First-principles data

Calculations on the point defect Ir_i in alpha-Al2O3 (total spin moment of 0 μB in the +1 charge state and 1 μB in the 0 charge state) with DD-r2SCAN (remark: one charge is never the lowest (negative U); such values missed their lab check) yield an emission width at 0 K (electron capture at charge +1) of 0.69 eV and an emission width at 0 K (hole capture at charge 0) of 0.67 eV.
With r2SCAN+rVV10, we obtain for a wurtzite Al0.67Sc0.33N(0001) thin-film capacitor with its top and bottom Pt(111) electrodes shorted together (16 cation layers thick, ordered alloy with minority cations in zigzag chains, fcc Pt strained to match the film, abrupt interfaces, single domain) (remark: the same calculation in HSE06 missed its lab check) an electron barrier (interface that the polarization points away from) of 1.86 eV, an electron barrier (interface that the polarization points toward) of 2.19 eV, a hole barrier (interface that the polarization points away from) of 1.45 eV and a hole barrier (interface that the polarization points toward) of 1.12 eV.